Calculated properties

formula & space group & case & theory & remark & result \\
\hline
LaAlS3 & R-3c & - & HSE & doubtful: the cell is unstable against strain in DFT & elastic tensor component C$_{44}$ 29.33 GPa; Poisson's ratio (Voigt–Reuss–Hill average) 0.339; polycrystalline longitudinal elastic wave velocity v$_l$ 5.555 km s⁻¹; transverse sound velocity v$_t$ of the polycrystalline aggregate 2.744 km s⁻¹; θ$_D$ from the mean sound velocity 336.2 K \\
SnAgAu$_4$ & Cmmm & - & HSE & - & atomic volume 18.5 Å³/atom \\
MgGeTeO$_6$ & P312 & fixed CdGeTeO$_6$ cell & SevenNet-l3i5 (machine-learned potential) & - & elastic tensor component C$_{44}$ 17.53 GPa; Poisson's ratio (Voigt–Reuss–Hill average) 0.277; polycrystalline longitudinal elastic wave velocity v$_l$ 5.061 km s⁻¹; transverse sound velocity v$_t$ of the polycrystalline aggregate 2.811 km s⁻¹; θ$_D$ from the mean sound velocity 400.9 K \\
Pd6CoAl2 & Fmmm & - & WC & doubtful: it includes the strain energy of another functional's geometry & E$_{form}$ -0.50 eV atom⁻¹ \\
Co$_6$ZrP$_4$ & P$\bar{6}$m2 & -1.2% equibiaxial strain in (10$\bar{1}$0) & GGA-PBEsol & - & atomic volume 11.0 Å³/atom \\
La$_4$Si$_2$O & I4/mmm & - & MACE-MPA-0 (machine-learned potential) & - & elastic tensor component C$_{44}$ 14.83 GPa; Poisson's ratio (Voigt–Reuss–Hill average) 0.327; polycrystalline longitudinal elastic wave velocity v$_l$ 4.002 km s⁻¹; transverse sound velocity v$_t$ of the polycrystalline aggregate 2.030 km s⁻¹; θ$_D$ from the mean sound velocity 227.2 K \\
W$_4$VC$_3$ & I4/mcm & - & r²SCAN & - & atomic volume 11.4 Å³/atom \\
GeSiC & Ima2 & at 3 GPa & r²SCAN & - & density of states N(E) averaged over approximately E$_F$ ± 0.2 eV 0.357 states/eV per atom \\
Ni$_4$Co$_3$Pt$_3$ & P3m1 & - & MACE-MPA-0 (machine-learned potential) & - & G$_H$ 66.38 GPa; polycrystalline Young's modulus (Hill) 180.7 GPa; elastic tensor component C$_{11}$ 370.6 GPa; elastic tensor component C$_{12}$ 178.3 GPa; elastic tensor component C$_{13}$ 137.7 GPa; elastic tensor component C$_{33}$ 315.4 GPa \\
half-Heusler ErNiSb & F-43m & -1% biaxial strain in the (110) plane & HSE12s & - & total magnetic moment per atom 1.00 Bohr magnetons per atom \\
Sc3ZrIn2C2 & P-3m1 & - & PET-OMAD-S (machine-learned potential) & - & G$_H$ 54.14 GPa; polycrystalline Young's modulus (Hill) 134.1 GPa; elastic tensor component C$_{11}$ 173.0 GPa; elastic tensor component C$_{12}$ 55.76 GPa; elastic tensor component C$_{13}$ 36.10 GPa; elastic tensor component C$_{33}$ 167.6 GPa \\
Cu$_3$Pt$_2$ & R$\bar{3}$m & fixed Co$_2$Cu$_3$ cell & HSE & - & theoretical band-gap energy 0.00 eV \\